Crystal & Symmetry & Functional & Enthalpy of formation [eV atom⁻¹] \\
\hline
Li2CrF4 & C2/m & DFT (PBEsol) & -2.52 \\
Pb2Mg5S4Se3 & R3m & DFT (PBEsol) & -1.01 \\